Calculated properties

crystal  space group  theory  magnetic moment [μB per atom]
LiGe4P3  Amm2  r2SCAN  0.0
silver indium telluride AgIn3Te5  P1, no. 1  HSE06  0.0
iron(II) molybdate (FeMoO4)  F-43m, no. 216  r2SCAN  0.7
NaAg(NO2)2  Fdd2  r2SCAN  0.0
Co2P3O10  P21/m, no. 11  r²SCANh  0.0
Sc2SeS2  Immm, no. 71  r2SCAN  0.0
cesium nickel chloride (CsNiCl3)  Pm-3m, no. 221  PBE  0.0
manganese chromium oxide MnCrO3  Pbcn, no. 60  r2SCAN  0.0
Mn2FeO2(AsO4)  P-1, no. 2  r²SCAN+U  0.0
CaMgPoTe  I212121, no. 24  HSEsol  0.0
nickel iron oxide Ni3Fe3O8  C2/m, no. 12  r2SCAN  0.1
lithium niobium boride Li3Nb2B6  P-6m2, no. 187  r2SCAN  0.0